Computed values

formula, symmetry, case, functional, remark, result
"solid Ti(C15H27NSi)(C4H6) (C15H27NSi has SMILES Cc1c(C)c(C)[c-]([Si](C)(C)[N-]C(C)(C)C)c1C, C4H6 has SMILES C=CC=C)", -, "molecular crystal, space group P212121, 4 formula units per primitive cell, an ordered model of a disordered crystal", r2SCAN-D4//rev-vdW-DF2, the same calculation in rev-vdW-DF2 missed its lab check on differences between like compounds, static sublimation energy (no vibrations) 110.5 kJ/mol; sublimation enthalpy at 298 K (estimated as the static energy minus 2RT) 105.5 kJ/mol; D4 dispersion part of the static sublimation energy 74.6 kJ/mol
"B/P co-doped amorphous silica (3 B and 2 P per 14 Si, Si28B6P4O75 supercell)", -, "reaction B-O + H2O → B-OH + H-O of one molecule with one B-O bond, one typical scissile bond of 1.37 Å, first coordination shell of the attacked B: 3 O, of the leaving O: 1 B and 1 Si subtending 138°", PBE0-D3(BJ) on r2SCAN+rVV10 geometries, "barely checked against measurements; the glass is a bond-switching model; probably about 0.2 eV too low, to judge by coupled cluster on molecules", transition-state energy (relative to the free gas and the empty glass) 0.86 eV; activation barrier (from the molecule's lowest state beside the bond) 1.30 eV
rs-AlN with 58.3 cation% Sc, -, "zero external stress, random alloy modelled by one Sc28Al20N48 SQS", r2SCAN+rVV10, -, effective coordination number of Al 5.9; mean bond length of Al 2.106 Å; effective coordination number of Sc 5.9; mean bond length of Sc 2.193 Å; effective coordination number of N 5.8; mean bond length of N 2.153 Å
amorphous InGaZnO4 of low density (5.53 g/cm³), -, "Ga atom (bonded to 4 O; 3.42 Å from the defect) (the higher in coupling of 2 such) at interstitial H (charge +1; as a hydroxyl; nearest metals Ga at 2.3 Å, Zn at 2.6 Å, Zn at 2.7 Å, Ga at 2.9 Å and In at 3.1 Å)", LAK on r2SCAN geometries, such values missed their lab check; a learned potential made the glass, quadrupole coupling C_Q of ⁷¹Ga 22.3 MHz
O2 on the Si-terminated C49-TiSi2(021) surface (a < c < b), -, -, r2SCAN+rVV10//rev-vdW-DF2, "the same calculation in rev-vdW-DF2 missed its lab check; some starts fell apart, so it may be short-lived", adsorption energy (negative if bound) -2.74 eV; formation energy (against H2O(g) and H2(g)) 2.23 eV
non-crystalline In–Ga–Zn oxide with [In]:[Ga]:[Zn] = 2:1:1, -, nearest metal to an H on metal at interstitial H (charge -1), LAK on r2SCAN geometries, such values missed their lab check; a learned potential made the glass; some sites include a lasting rearrangement of the glass; most sites probably have a lower form, size of the quadrupole coupling C_Q of ⁶⁷Zn (mean over 10 sites where that is Zn) 20.1 MHz; size of the quadrupole coupling C_Q of ⁶⁷Zn (lowest of 10 sites where that is Zn) 9.1 MHz; size of the quadrupole coupling C_Q of ⁶⁷Zn (highest of 10 sites where that is Zn) 31.5 MHz; scatter (1σ) of the size of the quadrupole coupling C_Q of ⁶⁷Zn (over 10 sites where that is Zn) 7.8 MHz; size of the quadrupole coupling C_Q of ⁷¹Ga (mean over 7 sites where that is Ga) 16.2 MHz; size of the quadrupole coupling C_Q of ⁷¹Ga (lowest of 7 sites where that is Ga) 2.8 MHz
MoOCl4* → MoCl4* + O* on Mo(110) precovered with 3.6 C2H5/nm², -, cell cross-section 1.12 nm^2, rev-vdW-DF2, "this method missed its lab check on clean surfaces' barriers; the barrier may be too high, as the path starts above the reactants' lowest state; the layer rearranges into a higher form than its reference, and a lower one may exist", "energy of the transition state relative to the gas-phase reactant -5.07 eV; energy of the transition state less that on the clean surface, both relative to the gas 0.85 eV"
"stepped Si(001)-(2×1) with rebonded SB steps, H-terminated except at the reaction site", -, "reaction SiHCl(g) → SiHCl* (addition to dangling bonds; the Si atom bridges the two sites) at the two atoms of the upper terrace's last dimer (bare Si and bare Si), periodic surface cell, 4.73 nm²", HSE06-D3(BJ)//r2SCAN+rVV10 with a CCSD(T) cluster correction, not checked against measurements, reaction energy (from the separated reactants to the product) -3.04 eV
tetragonal (P42/nmc) HfO2 with Sr on 3.12% of the cation sites and compensating vacancies on 1.56% of the O sites, -, "clamped to the polar phase's (111) plane at -3% biaxial strain, in its own lowest orientation, one quasi-random Hf31SrO63 cell", r2SCAN+rVV10, "not checked against measurements; the tetragonal cell is distorted, and is tetragonal only on average", mean optical permittivity 4.62
reaction Co(Me-amd)2(g) + SiHCl3(g) → CoSi(s) + 2 CH3NCNCH3(g) + C2H4(g) + 3 HCl(g), -, "Me-amd: N,N'-dimethylacetamidinate", ωB97M-V with measured sublimation enthalpies and rev-vdW-DF2's formation energy of the solid, this method missed its lab check, reaction enthalpy at 298 K 3.51 eV
a shorted capacitor of wurtzite Al0.67Sc0.33N (0001) between Al(111) electrodes, -, "8 cation planes thick, ordered alloy with zigzag chains of the rarer cation, fcc Al strained to fit the film, abrupt single-domain model, with 1/3 N removed and 1/3 O added for each outermost cation at its top interface, polarized toward the top interface", r2SCAN+rVV10, not checked against measurements; an electrode reconstructed; an electrode reconstructed in the reference capacitor, shift of the top interface's electron barrier from the stoichiometric interface's -0.70 eV
gaseous SnH2(NiPr2), -, name: (diisopropylamido)dihydridotin, ωB97M-V//ωB97X-D3(BJ), not checked against measurements, adiabatic electron affinity 1.88 eV
"H2S adsorbed on InP(100)-(2×2), ending in P dimers with one H each", -, "adsorbed without dissociation, 0.72/nm²", RPBE-D3//r2SCAN+rVV10, not checked against measurements, adsorption energy (negative if bound) -0.36 eV
decomposition of surface-bound SiCl3OCH3 to surface-bound CH3O and SiCl3 on silicon-terminated NbSi2(10-12), -, -, rev-vdW-DF2, DFT didn't follow the whole path, O-Si distance in the transition state (breaking bond) 1.75 Å; magnitude of the transition state's imaginary frequency (rigid slab) 33 cm-1; net Bader charge on the adsorbate in the transition state -0.40 e; zero-point correction to the forward barrier -0.02 eV
L12 ScAl3, -, Ti replacing Al (Ti_{Al}), DFT (PBEsol), a doubtful electronic state; not checked against measurements, change in formation energy at a hydrostatic volume change of -1.5% 46 meV; change in formation energy at a hydrostatic volume change of +1.5% -45 meV; change in formation energy at -2% biaxial strain in the (001) plane in the most favourable orientation 21 meV; change in formation energy at +2% biaxial strain in the (001) plane in the most favourable orientation -136 meV; change in formation energy at -1% strain under uniaxial stress along [100] in the most favourable orientation 4 meV; change in formation energy at +1% strain under uniaxial stress along [100] in the most favourable orientation -46 meV
Ni, Fm-3m, "N interstitial defect (N_{i}), ferromagnetic, lowest-energy site, N coordinated by 6 Ni, referenced to NH3 with H2 released", r2SCAN on rescaled RPBE geometries, the same calculation in RPBE missed its lab check on heats of solution; this functional tends to overestimate metals' moments, solution energy (without zero-point energy) 2.13 eV; solution energy (with zero-point energy from RPBE) 1.71 eV